formula & space group & theory & calculated E$_g$ (direct) [eV] \\
\hline
AlAs$_2$Ga & P3m1, No. 156 & PBE0@PBE & 2.187 \\